Calculated properties

Q: What does PBEsol give for the (110) Cu4Pt surface (I4/mmm) (d_slab = 7.7 Å)?
A: The N(E) within ~0.2 eV of EF is 0.406 states/eV per atom.

Task: estimate the HSE06 result for the (11-20) FeNaCs2H6 surface (P-3m1) (d_slab = 6.2 Å) (remark: doubtful: it includes the strain energy of another functional's geometry).
Answer: specific surface energy -0.02 J/m^2

Task: estimate the HSE06 result for a (100)-cut slab of MnGe4Se5 (~9 Å thick, outermost Ge replaced by Pb).
Answer: largest on-site spin moment 4.470 μB

Q: What does HSE06 give for a neutral selenium vacancy defect (site 2 of 8) in Mo2WNbSe8 (Cm) (24-atom supercell) (remark: doubtful: the cells may differ in a second way, such as a distortion that only some of them made, so their differences needn't come from the stated change)?
A: The N(E) within ~0.4 eV of EF is 0.185 states/eV per atom.

Task: estimate the HSE06 result for Bi substituting for Sb in TiV5Sb2 (P-4m2) (1 in 8) (remark: doubtful: it includes the strain energy of another functional's geometry).
Answer: substitutional energy 1.43 eV

Task: estimate the HSE06+D3(BJ) result for a nanosheet of Pt3VS3Se5 (Cm) (thickness 1 layer) (remark: doubtful: this k-mesh is coarse for a metal).
Answer: electron affinity 4.96 eV

Q: What does MEAM (force field) give for Fe5CoNi4 (P4/m) (remark: doubtful: it relaxed to a cell whose proportions differ from the given one's by over 8%)?
A: The K0 is 188 GPa.

Q: What does N12 give for a neutral nitrogen vacancy defect (next to 3 Ge) in ordered Sn0.5Ge2.5N4 (I-4) (28-atom supercell, referenced to the pure elements) (remark: doubtful: it includes the strain energy of another functional's geometry)?
A: The formation energy E_f is 2.42 eV.

Task: estimate the PBEsol result for the (110) Al4CuCo3 surface (P2/m) (d_slab = 6.9 Å).
Answer: specific surface energy 1.98 J/m^2

Q: What does r2SCAN+D3(BJ)+SOC give for the (110) surface of SrCaAuAl (Amm2) (9.4 Å film) (remark: doubtful: it includes the strain energy of another functional's geometry)?
A: The specific surface energy is 0.79 J/m^2.

Q: What does MACE-MPA-0 (machine-learned potential) give for a neutral aluminum vacancy defect (12-fold site) in Al8Mn4Ca (Immm) (26-atom supercell, referenced to the pure elements)?
A: The formation energy E_f is 2.21 eV.

Task: estimate the r2SCAN result for ZnInLaTe3 (P2_1/m).
Answer: me* 0.24 m₀